First-principles data

ωB97M-V//ωB97X-D3(BJ) gives gaseous AlBr (name: aluminium monobromide) an ionization energy without geometry relaxation of 9.16 eV and an adiabatic ionization energy of 9.09 eV.

r2SCAN-D4//ωB97X-D3(BJ) predicts that gaseous TeOF3 (name: trifluorooxotellurium) (remark: not checked against measurements) has an ionization energy without geometry relaxation of 12.11 eV, a vertical electron affinity of 3.53 eV and an E(neutral) − E(anion) at the anion's equilibrium geometry of 5.10 eV.

CCSD(T)//ωB97X-D3(BJ) predicts that gaseous BMe2Br (name: bromodimethylborane) has an ionization energy without geometry relaxation of 10.31 eV and an adiabatic ionization energy of 10.17 eV.

r2SCAN-D4//ωB97X-D3(BJ) gives gaseous Rh(OAc)2 (name: bis(acetato)rhodium) (remark: not checked against measurements) an ionization energy without geometry relaxation of 8.32 eV, a vertical electron affinity of 1.44 eV, an AEA of 1.49 eV and an E(neutral) − E(anion) at the anion's equilibrium geometry of 1.64 eV.

r2SCAN-D4//ωB97X-D3(BJ) predicts that gaseous TiMeF (name: fluoro(methyl)titanium) (remark: not checked against measurements) has an ionization energy without geometry relaxation of 7.41 eV, an adiabatic ionization energy of 7.21 eV, a vertical electron affinity of 0.59 eV, an AEA of 0.62 eV and an E(neutral) − E(anion) at the anion's equilibrium geometry of 0.65 eV.

r2SCAN-D4//ωB97X-D3(BJ) gives gaseous SnOBr (name: bromooxotin) (remark: not checked against measurements) an ionization energy without geometry relaxation of 9.79 eV, an adiabatic IE with rearrangement upon ionization of 8.47 eV, a vertical electron affinity of 2.80 eV, an AEA of 3.20 eV and an E(neutral) − E(anion) at the anion's equilibrium geometry of 3.40 eV.

B2GP-PLYP-D3(BJ)//ωB97X-D3(BJ) gives gaseous InH2(tBu) (name: (tert-butyl)dihydridoindium) (remark: not checked against measurements) an ionization energy without geometry relaxation of 8.51 eV, an adiabatic ionization energy of 7.52 eV, a vertical electron affinity of 0.16 eV, an AEA of 0.53 eV and an E(neutral) − E(anion) at the anion's equilibrium geometry of 1.20 eV.

ωB97M-V//ωB97X-D3(BJ) predicts that gaseous SiHFBrI (name: bromofluoroiodosilane) has an ionization energy without geometry relaxation of 10.12 eV and an adiabatic ionization energy of 9.87 eV.

CCSD(T)//ωB97X-D3(BJ) predicts that gaseous RhI3 (name: rhodium triiodide) (remark: not checked against measurements; a ground state's spin is unsure) has an ionization energy without geometry relaxation of 8.54 eV, an adiabatic IE with rearrangement upon ionization of 8.80 eV and an AEA of 3.65 eV.

r2SCAN-D4//ωB97X-D3(BJ) predicts that gaseous GaCl(NEtMe) (name: chloro(ethylmethylamido)gallium) (remark: not checked against measurements) has an ionization energy without geometry relaxation of 8.26 eV, a vertical electron affinity of 1.50 eV, an AEA of 2.24 eV and an E(neutral) − E(anion) at the anion's equilibrium geometry of 2.80 eV.

PBE0-D3(BJ)//ωB97X-D3(BJ) predicts that gaseous SiMe3(NEtMe) (name: (ethylmethylamino)trimethylsilane) (remark: not checked against measurements) has an ionization energy without geometry relaxation of 7.68 eV and an adiabatic ionization energy of 7.26 eV.

r2SCAN-D4//ωB97X-D3(BJ) predicts that gaseous GeH(OMe)3 (name: trimethoxygermane) (remark: not checked against measurements) has an ionization energy without geometry relaxation of 9.37 eV and an adiabatic ionization energy of 9.16 eV.

ωB97M-V//ωB97X-D3(BJ) gives gaseous GaCl2I (name: dichloroiodogallium) an ionization energy without geometry relaxation of 10.22 eV.

PBE0-D3(BJ)//ωB97X-D3(BJ) predicts that gaseous BMe(NMe2) (name: (dimethylamido)(methyl)boron) (remark: not checked against measurements) has an ionization energy without geometry relaxation of 7.05 eV and an adiabatic ionization energy of 5.74 eV.

r2SCAN-D4//ωB97X-D3(BJ) gives gaseous RuH(CO)3 (name: tricarbonylhydridoruthenium) (remark: not checked against measurements) an ionization energy without geometry relaxation of 9.21 eV, an adiabatic ionization energy of 7.43 eV, a vertical electron affinity of 1.92 eV, an AEA of 2.41 eV and an E(neutral) − E(anion) at the anion's equilibrium geometry of 3.15 eV.

r2SCAN-D4//ωB97X-D3(BJ) predicts that gaseous InF(OH)2 (name: fluorodihydroxoindium) (remark: not checked against measurements) has an ionization energy without geometry relaxation of 11.00 eV, an adiabatic ionization energy of 10.56 eV, a vertical electron affinity of 0.76 eV, an AEA of 1.74 eV and an E(neutral) − E(anion) at the anion's equilibrium geometry of 2.79 eV.